When an O atom (bonded to 3 In; to 3 In and 1 Zn without the defect; 4.00 Å from the defect) at interstitial H (charge +1; as a hydroxyl; nearest metals Ga at 2.4 Å, In at 2.6 Å, In at 2.9 Å, In at 3.1 Å and In at 3.3 Å) in amorphous indium gallium zinc oxide with an atomic ratio of In:Ga:Zn = 10:1:1 is calculated with LAK on r²SCAN geometries (remark: such values missed their lab check; a learned potential made the glass; includes a lasting rearrangement of the glass), the quadrupole coupling C_Q of ¹⁷O is 3.01 MHz.
We ran LAK on r²SCAN geometries on an O atom (bonded to 1 In and 2 Ga; 2.91 Å from the defect) at interstitial H (charge +1; as a hydroxyl; nearest metals Zn at 2.4 Å, In at 2.5 Å, In at 2.7 Å, In at 2.7 Å and Zn at 3.6 Å) in low-density amorphous InGaZnO4 (5.24 g/cm³) (remark: such values missed their lab check; a learned potential made the glass) and found that its quadrupole coupling C_Q of ¹⁷O is 4.69 MHz.
We ran DFT (r2SCAN) on an O atom (bonded to 4 In; 3.41 Å from the defect) at an O vacancy holding two H (charge +2; as one H on metal and a hydroxyl; the missing O was bonded to 2 In, 1 Ga and 1 Zn; nearest metals Zn at 1.9 Å, In at 2.2 Å, Ga at 2.4 Å, In at 2.6 Å and Zn at 3.2 Å) in amorphous indium gallium zinc oxide with an atomic ratio of In:Ga:Zn = 2:1:2 (remark: such values missed their lab check; a learned potential made the glass) and found that its quadrupole coupling C_Q of ¹⁷O is -0.70 MHz and its field-gradient asymmetry η is 0.35.
We ran DFT (r2SCAN) on an O atom (bonded to 1 In and 2 Ga; 2.96 Å from the defect) at an O vacancy (charge 0; the missing O was bonded to 2 In and 1 Ga; nearest metals In at 1.6 Å, Ga at 1.9 Å, In at 2.0 Å, Ga at 3.2 Å and Ga at 3.2 Å) in amorphous indium gallium zinc oxide with an atomic ratio of In:Ga:Zn = 1:3:2 (remark: such values missed their lab check; a learned potential made the glass) and found that its quadrupole coupling C_Q of ¹⁷O is 5.81 MHz and its field-gradient asymmetry η is 0.43.
When an O atom (bonded to 3 Ga; 2.27 Å from the defect) at interstitial H (charge -1; as H on metal; nearest metals Ga at 1.6 Å, Ga at 2.3 Å, Ga at 2.6 Å, Ga at 2.7 Å and Ga at 3.1 Å) in am-Ga2O3 is calculated with LAK on r²SCAN geometries (remark: such values missed their lab check; a learned potential made the glass; usually not the lowest form at this charge; includes a lasting rearrangement of the glass), the quadrupole coupling C_Q of ¹⁷O is 5.51 MHz.
We ran DFT (r2SCAN) on an O atom (bonded to 1 In and 3 Zn; 3.07 Å from the defect) at an O vacancy (charge 0; the missing O was bonded to 2 In and 2 Zn; nearest metals Zn at 1.6 Å, In at 2.0 Å, Zn at 2.2 Å, In at 2.6 Å and Zn at 2.7 Å) in amorphous ternary oxide containing indium and zinc in a mole ratio of 1 to 3 (remark: such values missed their lab check; a learned potential made the glass; it may ionize in a larger cell) and found that its quadrupole coupling C_Q of ¹⁷O is 1.03 MHz and its field-gradient asymmetry η is 0.29.
We ran LAK on r²SCAN geometries on an O atom (bonded to 3 In and 1 Ga; 3.89 Å from the defect) at interstitial H (charge -1; as a hydroxyl; nearest metals Ga at 2.7 Å, In at 2.7 Å, In at 2.8 Å, In at 2.9 Å and In at 3.1 Å) in amorphous indium gallium zinc oxide with an atomic ratio of In:Ga:Zn = 2:2:1 (remark: such values missed their lab check; a learned potential made the glass; metals trap two of the electrons, and in HSE06 such forms are almost never as stable as charge +1) and found that its quadrupole coupling C_Q of ¹⁷O is -2.53 MHz.
When an O atom (bonded to 3 In at 2.11 to 2.21 Å) in am-In2O3 (sample 1, generated by quenching, no defect introduced) is calculated with LAK on r²SCAN geometries (remark: such values missed their lab check; a learned potential made the glass), the quadrupole coupling C_Q of ¹⁷O is 4.52 MHz.